Within LC-ωPBE-D3(BJ)/SMD//B3LYP-D4, HF-mediated Ti–O bond scission in the TiO₂ model cluster Ti(OH)₂F-OTi(OH)₃ in water (extra explicit waters: 3, etchant: 1 M, path: new group binds to the metal first) (remark: this method missed its lab check; the metal has fewer neighbors than in many solids, so may react far more easily than its film; the metal may hold too few waters; ωB97M-V's barriers on metals are below measured ones; forms with a further bridge, which can be much lower, were left out) is found to have a log10 of the Eyring rate per bond in s⁻¹ (25 °C, 1 mol/L of etchant) of 5.7.
the initially clean SrO-terminated tetragonal SrTiO₃(001) slab with 2.5 HBr per square nanometre adsorbed (1.21 nm² supercell) was studied in r2SCAN+rVV10 (remark: from a provisional projection), where its mean Br-Sr ICOHP (added Br bonded to 2 Sr) equals -0.99 eV and its mean Br-Sr bond order ICOBI (added Br bonded to 2 Sr) equals 0.17.